DFT results

At the HISS+SOC level, Ca₂Se₃ (I4₁md) shows a calculated Eg (direct) of 1.292 eV.
At the hybrid DFT (HSE06) level, CaB2HfO6 (R-3c) shows a calculated Eg (direct) of 6.958 eV.
According to B1WC, TaRhSn (F4̄3m) has a calculated Eg (direct) of 2.225 eV.
According to hybrid DFT (HSE06), Be₃ZnSe₄ (Amm2) has a calculated Eg (direct) of 3.344 eV.
Experiment gives unstrained ZnO (P63mc) a band gap of 3.44 eV (0 K). At the DD-r2SCANH level, B1 zinc oxide (+0.75% [001] uniaxial strain) shows a calculated Eg (direct) of 4.405 eV.
According to hybrid DFT (HSE06), Sc₂SSe₂ (C2/m) has a calculated Eg (direct) of 2.366 eV.
At the hybrid DFT (HSE06) level, Li₂CdGeSe₂Te₂ (C2) shows a calculated Eg (direct) of 1.964 eV.
According to vdW-DF-cx, Cu₂ZnBr₄ (I4̄2m) has a calculated Eg (direct) of 1.377 eV.
At the DFT (r2SCAN) level, GaPO₂Se₂ (P1) shows a calculated Eg (direct) of 3.159 eV.
At the r2SCANh+SOC level, ordered ZnYCuAs₁.₅P₀.₅ (Cm) (+2% biaxial (001) strain at constant perpendicular cell length) shows a calculated Eg (direct) of 0.695 eV, an energy difference ΔE with respect to the unstrained lattice of 9.302 meV atom⁻¹ and an average in-plane stress (σxx + σyy)/2 (tensile > 0) of 3.751 GPa.
At the r2SCAN+D3(BJ)-ATM level, Li₂CdI₄ (P4̄2m) (under biaxial strain of +1.2% in the (001) plane) shows a calculated Eg (direct) of 3.066 eV.
At the HSE06+D3(BJ) level, ZrP₂O₆F₂ (P3̄m1) (+3% biaxial (0001) strain at constant perpendicular cell length) shows a calculated Eg (direct) of 5.695 eV, an energy difference ΔE with respect to the unstrained lattice of 16.87 meV atom⁻¹ and an average in-plane stress (σxx + σyy)/2 (tensile > 0) of 6.299 GPa.
In experiments on unstrained Si3N4 (γ, spinel, Fd-3m), the band gap is 5.05 eV (direct). According to optB88-vdW, cubic silicon nitride (+3.6% shear, axes [001] and [110]) has a calculated Eg (direct) of 3.104 eV.
At the DFT (r2SCAN) level, Sr₃SSe₂ (Immm) shows a calculated Eg (direct) of 3.132 eV.
At the r2SCAN+D4 level, Ag₂P₂O₇ (C2/m) (remark: doubtful: the gap is so narrow that the bands may be crossed or inverted) shows a calculated Eg (direct) of 0.290 eV.
According to HSEsol, Ga₂Se₂Te (I4₁md) (-1% [001] uniaxial strain) has a calculated Eg (direct) of 2.671 eV, an energy difference ΔE with respect to the unstrained lattice of 0.418 meV atom⁻¹ and an axial stress under uniaxial loading (tensile positive) of -0.423 GPa.
At the DFT-PBEsol level, strontium peroxide (SrO₂) (Immm) (in the CaO₂ lattice) shows a calculated Eg (direct) of 2.068 eV.
In the lab, MgF2 (P42/mnm) at ambient pressure shows a band gap of 12.2 eV. According to hybrid DFT (HSE06), MgF2 (Pa-3) (at 4 GPa) has a calculated Eg (direct) of 9.698 eV.
According to hybrid DFT (HSE06), ordered Ba₀.₅Sr₀.₂₅Ca₀.₂₅Se (P2/m) has a calculated Eg (direct) of 2.850 eV.
According to SCAN0, MgS₂ (Pnnm) has a calculated Eg (direct) of 4.062 eV.
According to evGW0@r2SCAN, SeO2 (Aea2) has a calculated Eg (direct) of 4.324 eV.
At the hybrid DFT (HSE06) level, ordered CdS₀.₆₂₅Te₀.₃₇₅ (P3m1) shows a calculated Eg (direct) of 0.704 eV.
At the r2SCAN+D3(BJ) level, Sb3AsS2Se4 (Cm) shows a calculated Eg (direct) of 0.568 eV.
According to r2SCAN+SOC, YLuV2Se8 (I-4) (+1.5% biaxial strain in the (001) plane, other dimensions held) has a calculated Eg (direct) of 0.307 eV.